1. BaOsO3 (space group Pm-3m), at 4 GPa: BEEF-vdW (remark: without LO-TO splitting) ω_max(Γ) 553 1/cm
2. Ta3Mn2Fe (space group P4/mmm): hybrid DFT (HSE06) (remark: doubtful: the cell isn't fully relaxed) magnetic moment 0.18 Bohr magnetons per atom
3. ordered Hg0.25Mg0.75S0.25Te0.75 (space group P3m1): DFT (r2SCAN) (remark: without LO-TO splitting) ω_max(Γ) 361 1/cm
4. ZrMnCoGe (space group F-43m): DFT (r2SCAN) unit cell dimension a 6.002 Å, crystal density 8.533 g/cm³, average nearest-neighbor distance 2.599 Å, mean interatomic distance between germanium and its 8 nearest neighbouring atoms 2.599 Å
5. TaPd6In (space group P4/mmm): SCAN (remark: doubtful: it includes the strain energy of another functional's geometry) ΔH_f -0.55 eV atom⁻¹
6. hydrogen (H) (space group P63/mmc): r2SCAN+D3(BJ) (remark: doubtful: two programs disagree under rVV10) frequency of the lowest Γ-point optical mode (negative values denote imaginary frequencies) -131.8 1/cm
7. ordered Hf0.5Ti0.5PdW (space group Imm2), +1.5% uniaxial strain parallel to [010]: DFT (PBEsol) average volume per atom 16.8 Å³ per atom
8. ordered BaZr0.5Ti0.5N2 (space group I-4): optB88-vdW average volume per atom 18.7 Å³ per atom
9. ordered ZnSe0.5Te0.5 (space group P3m1), at 2 GPa: DFT (r2SCAN) (remark: without LO-TO splitting) ω_max(Γ) 241 1/cm
10. Ba6Se3TeS2 (space group C2/m), -3% biaxial strain in the (001) plane: DFT (PBEsol) average volume per atom 33.7 Å³ per atom
11. Li2PbSnCl6 (space group R3): hybrid DFT (HSE06) computed minimum direct energy gap 4.584 eV
12. TaW2 (space group Fd-3m), fixed TaV2 cell: DFT (PBEsol) electron-phonon resistivity at 300 K 71.5 μΩ·cm
13. AuAs (space group I4/mmm), fixed AuSb cell: optB88-vdW density of states N(E) averaged over approximately E_F ± 0.2 eV 0.506 states/eV per atom, ⟨v_F⟩ 7.895 10⁵ m/s
14. LuIn6GaN8 (space group P3m1): PET-OMAD-S (machine-learned potential) Hill-averaged shear modulus G_H 51.15 GPa, Young's modulus (Voigt–Reuss–Hill average) 136.2 GPa, C11 207.6 GPa, C12 102.6 GPa, C13 92.49 GPa, C33 220.6 GPa
15. Ca2PtSe (space group R-3m): PET-OMat-S+D3(BJ) (machine-learned potential) bulk modulus K 52 GPa
16. vanadium (V) (space group Im-3m): DFT (PBEsol) electron-phonon coupling constant λ 1.579, electron mean free path λ (300 K) 1.595 nm [experimental value: electron–phonon coupling constant 0.6 (empirical, from tunnelling or Tc measurements)]
17. TiNi2B2 (space group I4/mmm): hybrid DFT (HSE06) computed band gap 0.00 eV
18. ordered Hf0.5Ti0.5Mo (space group P4/mmm): DFT (r2SCAN) density of states N(E) averaged over approximately E_F ± 0.2 eV 1.581 states/eV per atom, ⟨v_F⟩ 3.832 10⁵ m/s, orientationally averaged unscreened plasma frequency 7.043 eV, intraband plasma frequency ω_p (E ∥ ab) 7.001 eV, ħω_p,c 7.124 eV, (ρλ)_avg over directions 4.979 10⁻¹⁶ Ω m²
19. BaMg2Cu2 (space group I4/mmm), -1.5% uniaxial strain parallel to [001]: hybrid DFT (HSE06) density of states N(E) averaged over approximately E_F ± 0.2 eV 0.468 states/eV per atom, uniaxial tensile stress (negative in compression) -0.238 GPa
20. YNbN2 (space group R-3m): hybrid DFT (HSE06) ΔH_f -1.45 eV atom⁻¹
21. CaPb2SnTe4 (space group P2/m), +2.4% uniaxial strain along [001]: DFT (PBEsol) strain energy 2.596 meV atom⁻¹, uniaxial tensile stress (negative in compression) 1.084 GPa
22. PbAt2 (space group P63mc), +2.4% uniaxial strain parallel to [11-20]: hybrid DFT (HSE06) computed band gap 2.12 eV
23. CaC2N2SeS (space group P-1): r2SCAN+SOC (remark: doubtful: it relaxed to a cell whose proportions differ from the given one's by over 8%) ΔH_f -0.48 eV atom⁻¹
24. ordered ZrIn0.5Al0.5 (space group I-4m2): DFT (PBEsol) density of states N(E) averaged over approximately E_F ± 0.2 eV 0.601 states/eV per atom, ⟨v_F⟩ 3.202 10⁵ m/s, Hill-averaged shear modulus G_H 41.44 GPa, Young's modulus (Voigt–Reuss–Hill average) 109.8 GPa, C11 148.0 GPa, C12 133.6 GPa
25. Pb4GeTe5 (space group I4/mmm): MACE-MPA-0 (machine-learned potential) average volume per atom 33.9 Å³ per atom
26. HfWO5 (space group Amm2): hybrid DFT (HSE06) average volume per atom 14.1 Å³ per atom
27. ordered TiIn0.5Al1.5 (space group Cmmm): PET-OMat-S (machine-learned potential) average volume per atom 17.2 Å³ per atom
28. MgLaY (space group I4mm), +2.25% shear strain between [110] and [001]: DFT (PBEsol) density of states N(E) averaged over approximately E_F ± 0.4 eV 1.173 states/eV per atom, strain energy 1.820 meV atom⁻¹, τ 0.876 GPa
29. PtCuGa2 (space group I-4m2): SCAN+rVV10 average volume per atom 13.6 Å³ per atom
30. Mg2ScSn (space group P4/mmm), at 2 GPa: DFT (r2SCAN) (remark: without LO-TO splitting) ω_max(Γ) 288 1/cm
31. gallium arsenide (GaAs) (space group P63/mmc): WC (remark: doubtful: it includes the strain energy of another functional's geometry) relative energy vs. the sphalerite-type polymorph 300.6 meV atom⁻¹
32. silicon diselenide (SiSe2) (space group Ibam): HSE06+D3 computed minimum direct energy gap 3.235 eV